Calculated properties

formula, symmetry, system, theory, remark, result
kolbeckite (ScPO4·2H2O), -, -, DFT-r2SCAN, -, αh 6.97; average LO phonon energy 80 meV
Cl1 Eu2 H3, No. 164, -, DFT-r2SCAN, -, formation energy relative to the convex hull 10 meV atom⁻¹; atomization energy per atom 3.33 eV atom⁻¹; ρ 6.01 g/cm³
silver copper sulfide, No. 63, -, DFT-r2SCAN, -, vibrational frequency with the highest IR intensity 288 1/cm; integrated intensity of the strongest infrared absorption band 153 km/mol; total integrated IR intensity 318 km/mol; maximum polar LO phonon wavenumber 311 1/cm
Mn1 O6 Pt1 Te1, No. 163, 300 K, r2SCAN+U, -, upper cut-off frequency enclosing 50% of the integrated spectral thermal conductivity κ(ω) for 100 nm grains 91 1/cm; upper cut-off frequency enclosing 90% of the integrated spectral thermal conductivity κ(ω) for 100 nm grains 218 1/cm
Ag2 Cd1 Se4 Si1, No. 121, -, r2SCAN+rVV10, -, phonon free energy at 50 K 26 meV atom⁻¹; phonon free energy at 100 K 18 meV atom⁻¹; phonon free energy at 200 K -9 meV atom⁻¹; phonon free energy at 298 K -47 meV atom⁻¹; phonon free energy at 600 K -208 meV atom⁻¹; phonon free energy at 1000 K -480 meV atom⁻¹
La3 O6 Y1, No. 206, -, DFT-r2SCAN, -, directionally averaged linear thermal expansion coefficient αL at 1000 K 8.7 10⁻⁶/K; directionally averaged linear thermal expansion coefficient αL at 1300 K 8.8 10⁻⁶/K
C1 F1 K3 O3, No. 167, -, DFT-r2SCAN, -, rms displacement of F along c at 298 K 0.135 Å; u_rms of F perpendicular to c at 298 K 0.118 Å
As2 K2 Pt1, No. 63, electrons in the conduction band, r2SCAN+SOC, "The undoped crystal's own electrons and holes change the coefficient by 10 μV/K or more up to 10¹⁸ per cm³ at 300 K, up to 10²⁰ at 600 K and up to 10²⁰ at 900 K, and the second set's often at heavier doping and lower temperature too. Those values, of which some even have their sign reversed, hang on the gap, and on giving electrons and holes the same relaxation time. r2SCAN usually makes a gap too narrow. HSE06 gives these bands a gap of 0.86 eV", maximum S²σ/τ at 300 K 36 ×10¹⁰ W/(m K² s); maximum S²σ/τ at 600 K 66 ×10¹⁰ W/(m K² s); maximum S²σ/τ at 900 K 80 ×10¹⁰ W/(m K² s)